Calculated properties

crystal	space group	method	remark	result
hanawaltite (Hg7O3Cl2)	-	DFT (r2SCAN)	-	Hg 5d orbital occupancy per atom 9.9; VBM-referenced center of mass of the occupied Hg 5d partial DOS -5.65 eV; O 2p orbital occupancy per atom 5.2; VBM-referenced center of mass of the occupied O 2p partial DOS -2.66 eV; Cl 3p orbital occupancy per atom 5.7; VBM-referenced center of mass of the occupied Cl 3p partial DOS -2.08 eV
Os3UK2O12	C2, #5	DFT (r2SCAN)	-	average volume per atom 15 Å³ per atom
Zn3Rh4Cr	P4/mmm, #123	DFT (r2SCAN)	-	shear modulus μ 87.8 GPa; modulus of elasticity in tension 230 GPa; Poisson's ratio σ 0.31; ρ_calc 10.3 g/cm^3; bulk modulus (K) 200 GPa; universal anisotropic index 0.68
C18H16N14O2Zn	P-1, #2	r²SCAN+rVV10	-	bulk modulus K 30 GPa
Au3Zr5	P4/mmm, #123	DFT (r2SCAN)	metallic, and in good metals electrons carry most of the heat	ratio of bulk modulus to shear modulus 3.30; longitudinal speed of sound 4.16 km/s; transverse speed of sound 1.93 km/s; average sound speed v_avg 2.18 km/s; Debye temperature θD 236 K; minimum lattice thermal conductivity κ_min 0.59 W/(m K)
Al2SnBr8	C2/m	r²SCAN+rVV10 shifted to the HSE06 gap	-	direct absorption edge (α = 1 μm⁻¹) 4.20 eV; theoretical absorption onset relative to the band gap 0.33 eV; direct absorption edge (α = 10 μm⁻¹) 4.23 eV; direct absorption coefficient at 589 nm 0.00 per μm; ideal solar cell efficiency for a 0.5 μm thick absorber with direct absorption only 0.0 %
TcKCl3	C2/c, #15	r²SCAN+rVV10 shifted to the HSE06 gap	-	refractive index n (λ → ∞) 1.98; clamped-ion dielectric permittivity ε(∞) 3.91; refractive index at a wavelength of 589 nm 2.04; Δn(λ → ∞) 0.228; Δn(589 nm) 0.279; Vd 19
Ta2CrO5N	Pc, #7	r²SCAN+U	-	average atomic basin volume of chromium from Bader analysis 7.9 Å3; average atomic basin volume of tantalum from Bader analysis 9.2 Å3; average atomic basin volume of oxygen from Bader analysis 12.4 Å3; average atomic basin volume of nitrogen from Bader analysis 13.1 Å3
Ca6Mg2O	Fm-3m	DFT (r2SCAN)	-	σ_abs/V for a small spherical nanoparticle in water at λ = 400–700 nm 57 μm²/μm³; σ_abs/V for a small spherical nanoparticle in water at λ = 700–1350 nm 7.6 μm²/μm³
Fe8MnSc3	R3m, #160	DFT (r2SCAN)	-	Sc 3d partial density of states at the Fermi level per eV per Sc atom 0.85; Mn 3d partial density of states at the Fermi level per eV per Mn atom 1.35; Fe 3d partial density of states at the Fermi level per eV per Fe atom 0.81
SnCuY	Pnma, #62	DFT (r2SCAN)	-	unscreened free-carrier plasma energy ħω_p 2.34 eV; minimum unscreened plasma energy over polarizations 1.77 eV; first (lowest) plasmon energy 13.88 eV; solar absorptance of an opaque sample 50 %; T_lum (film thickness 10 nm) 29 %; width of the hyperbolic region 0.00 eV
GaTi2	P63/mmc, #194	DFT (r2SCAN)	-	spontaneous magnetization 0.18 T; spin polarization ratio at the Fermi level 24 %